| Crystal | Symmetry | Theory | Result |
|---|---|---|---|
| Hf5PdSb3 (hafnium palladium antimonide) | P63/mcm | r2SCAN | average Bader volume of Hf 16.0 Å³; average Bader volume of Pd 21.0 Å³; average Bader volume of Sb 27.9 Å³ |
| Ca2LaGaO (calcium lanthanum gallium oxide) | P4/mmm | r2SCAN | average Bader volume of Ca 15.0 Å³; average Bader volume of La 25.2 Å³; average Bader volume of Ga 45.0 Å³; average Bader volume of O 14.6 Å³ |
| ordered Ba0.75Ca0.25 | Fm-3m | r2SCAN | average Bader volume of Ba 52.6 Å³; average Bader volume of Ca 78.0 Å³ |
| 3R-zirconium(II) chloride | R3m | r²SCAN+rVV10 | average Bader volume of Zr 15.5 Å³; average Bader volume of Cl 24.4 Å³ |
| V5Cr4 intermetallic | I4/mmm | r2SCAN | average Bader volume of V 11.9 Å³; average Bader volume of Cr 13.4 Å³ |
| CdI2 (cadmium(II) iodide) | R-3m | r²SCAN+rVV10 | average Bader volume of Cd 18.6 Å³; average Bader volume of I 44.4 Å³ |
| Ruddlesden–Popper Ta2SrK2O7 | - | r2SCAN | average Bader volume of K 19.1 Å³; average Bader volume of Sr 15.7 Å³; average Bader volume of Ta 9.0 Å³; average Bader volume of O 14.4 Å³ |
| IrPtIn2 intermetallic | P4/mmm | r2SCAN | average Bader volume of Ir 19.8 Å³; average Bader volume of Pt 20.4 Å³; average Bader volume of In 14.2 Å³ |
| Na2Pu2O7 (sodium plutonium oxide) | C2/m | r²SCAN+U | average Bader volume of Na 8.9 Å³; average Bader volume of Pu 14.3 Å³; average Bader volume of O 15.8 Å³ |
| Fr2NaGa3F12 | R-3m | r2SCAN | average Bader volume of Fr 41.0 Å³; average Bader volume of Na 7.9 Å³; average Bader volume of Ga 6.4 Å³; average Bader volume of F 14.8 Å³ |
| LaNpF6 (lanthanum neptunium fluoride) | Amm2 | r²SCAN+U | average Bader volume of La 16.8 Å³; average Bader volume of Np 17.3 Å³; average Bader volume of F 12.4 Å³ |
| FeSiP3O11 | R-3c | r²SCAN+U | average Bader volume of Fe 7.5 Å³; average Bader volume of Si 2.7 Å³; average Bader volume of P 2.8 Å³; average Bader volume of O 15.9 Å³ |
| TiV12Mo6 | P-1 | r2SCAN | average Bader volume of Ti 10.9 Å³; average Bader volume of V 12.4 Å³; average Bader volume of Mo 18.2 Å³ |
| SrPdGa2Ge | Imm2 | r2SCAN | average Bader volume of Sr 18.5 Å³; average Bader volume of Pd 22.1 Å³; average Bader volume of Ga 18.6 Å³; average Bader volume of Ge 22.5 Å³ |
| La3Sb2Se | Immm | r²SCAN+rVV10 | average Bader volume of La 24.2 Å³; average Bader volume of Sb 43.5 Å³; average Bader volume of Se 35.8 Å³ |
| Na3Bi2NpTe6 (sodium bismuth neptunium telluride) | C2/m | r²SCAN+rVV10 | average Bader volume of Na 10.3 Å³; average Bader volume of Bi 26.2 Å³; average Bader volume of Np 24.0 Å³; average Bader volume of Te 47.1 Å³ |
| ZrRhZn4 | F-43m | r2SCAN | average Bader volume of Zr 14.3 Å³; average Bader volume of Rh 20.0 Å³; average Bader volume of Zn 13.4 Å³ |
| C6H8CuN6O8 | P21/c | r²SCAN+rVV10 | average Bader volume of Cu 9.4 Å³; average Bader volume of C 6.7 Å³; average Bader volume of O 13.8 Å³; average Bader volume of N 12.3 Å³; average Bader volume of H 2.7 Å³ |
| C13H18N2O7 | P1 | r²SCAN+rVV10 | average Bader volume of C 7.2 Å³; average Bader volume of H 5.7 Å³; average Bader volume of O 15.7 Å³; average Bader volume of N 12.2 Å³ |
| BaRh2Ga5 intermetallic | Immm | r2SCAN | average Bader volume of Ba 26.3 Å³; average Bader volume of Rh 21.3 Å³; average Bader volume of Ga 17.9 Å³ |
| ThAu2Hg intermetallic | Fm-3m | r2SCAN | average Bader volume of Th 20.9 Å³; average Bader volume of Au 23.6 Å³; average Bader volume of Hg 22.2 Å³ |
| NiSn4 intermetallic | Ccce | r2SCAN | average Bader volume of Ni 15.1 Å³; average Bader volume of Sn 24.8 Å³ |
| C2H8I3NSn | Pna21 | r²SCAN+rVV10 | average Bader volume of N 10.8 Å³; average Bader volume of H 5.9 Å³; average Bader volume of Sn 26.6 Å³; average Bader volume of C 10.0 Å³; average Bader volume of I 49.5 Å³ |
| La3NiRh | C2/m | r2SCAN | average Bader volume of La 29.2 Å³; average Bader volume of Ni 24.9 Å³; average Bader volume of Rh 30.3 Å³ |
| La3NiGa3Ge2 (lanthanum nickel gallium germanide) | P-62m | r2SCAN | average Bader volume of La 22.6 Å³; average Bader volume of Ni 17.1 Å³; average Bader volume of Ga 20.5 Å³; average Bader volume of Ge 26.7 Å³ |
| Cd2KP3O10 | P21/m | r2SCAN | average Bader volume of K 19.6 Å³; average Bader volume of Cd 14.4 Å³; average Bader volume of P 2.9 Å³; average Bader volume of O 15.2 Å³ |
| Co2Ni3Pt4 intermetallic | C2/m | r2SCAN | average Bader volume of Co 10.4 Å³; average Bader volume of Ni 10.3 Å³; average Bader volume of Pt 16.4 Å³ |
| Rb2CeInBr6 | P21/c | r²SCAN+U | average Bader volume of Rb 30.6 Å³; average Bader volume of Ce 21.1 Å³; average Bader volume of In 31.9 Å³; average Bader volume of Br 45.3 Å³ |
| KIn2PuBr6 (potassium indium plutonium bromide) | R3 | r²SCAN+U | average Bader volume of K 22.1 Å³; average Bader volume of In 34.3 Å³; average Bader volume of Pu 21.8 Å³; average Bader volume of Br 43.2 Å³ |
| Ta3Fe8Pt intermetallic | R3m | r2SCAN | average Bader volume of Ta 14.5 Å³; average Bader volume of Fe 11.9 Å³; average Bader volume of Pt 19.6 Å³ |
| Mn2NiAl intermetallic | I-4m2 | r2SCAN | average Bader volume of Mn 13.2 Å³; average Bader volume of Ni 15.8 Å³; average Bader volume of Al 8.5 Å³ |
| Sr4Pb3SnTe8 (strontium lead tin telluride) | R-3m | r²SCAN+rVV10 | average Bader volume of Sr 20.7 Å³; average Bader volume of Pb 27.6 Å³; average Bader volume of Sn 26.6 Å³; average Bader volume of Te 47.2 Å³ |